{"compound": "Hf3S2SeTe3", "space_group": "P31m", "system": "sheet, 1 layer", "method": "optB88-vdW", "remark": "doubtful", "electron affinity [eV]": 4.79}